- ordered In0.5Al0.5N (space group P3m1): PBE+D3(BJ) theoretical widest DOS gap near the Fermi level E_F 0.352 eV, theoretical energy of the lowest unoccupied state relative to the highest occupied state 0.352 eV [expt.: In0.5Al0.5N (alloy, wurtzite, P63mc): optical gap 2.56 eV (film, sputtered on sapphire, degenerate n-type 10^20-10^21 cm-3, Burstein-Moss shifted)]
- ordered Hf0.6Zr0.4N (010) (space group Immm), slab thickness = 9.0 Å: r2SCAN meta-GGA mean nearest-neighbour (NN) spacing 2.181 Å, height difference between the highest and lowest nuclei in the film 6.952 Å, shortest interatomic contact 2.088 Å
- CuGaSe2 (space group P-4m2): PET-MAD-S 1.6 (machine-learned potential) VRH shear modulus G 28.58 GPa, Hill-averaged Young's modulus 74.78 GPa, C11 108.8 GPa, C12 31.92 GPa, C13 52.96 GPa, C33 91.80 GPa
- TaMoN2 (space group Pmm2): DFT (PBE) density of states N(E) averaged over approximately E_F ± 0.4 eV 0.400 states/eV per atom, VRH shear modulus G 180.8 GPa, Hill-averaged Young's modulus 460.4 GPa, ν (Hill average) 0.273
- rammelsbergite (nickel diarsenide), (010) surface plane, slab thickness = 11.5 Å: DFT-LDA vacuum work function 5.08 eV
- ordered LiAl0.5Ga0.5Te2 (space group I-4): DFT (PBEsol) volumetric mass density 4.377 g/cm^3, mean nearest-neighbour (NN) spacing 2.651 Å, length of lattice vector a 6.331 Å, c-axis lattice parameter 11.76 Å, average nearest-neighbor distance around Ga (CN = 4) 2.625 Å, average nearest-neighbor distance around Al (CN = 4) 2.623 Å
- Hf5NbC6 (space group P-3m1), neutral C vacancy defect (Vac_C) (site 1 of 3), cell size N_atoms = 48: r2SCAN meta-GGA density of states N(E) averaged over approximately E_F ± 0.4 eV 0.215 states/eV per atom
- ordered Sn0.5Ge0.5S2 (space group P2/m), two-dimensional (2D) nanosheet, layer count 1: PBE+D3(BJ) cleavage energy E_cl 0.33 J/m2